BiO2 (space group C2/c), +3% biaxial strain in the (001) plane, other dimensions held | DFT-LDA | computed band gap E_g: 0.81 eV [measured: unstrained BiO2 (monoclinic, C2/c): optical gap = 2.0 eV (powder, UV-Vis diffuse reflectance)]
Cr₂Mn₃Al (space group P4/mmm, No. 123) | SCAN (remark: doubtful: it includes the strain energy of another functional's geometry) | ΔE_f: -0.04 eV/atom
YAP (yttrium orthoaluminate), +3% biaxial strain parallel to (100) | LMBJ (remark: doubtful) | harmonic mean of the directional hole effective masses: 1.211 mₑ
β-lithium orthotantalate, 2.5 GPa | DFT (PBEsol) (remark: doubtful) | harmonic mean of the directional hole effective masses: 1.779 mₑ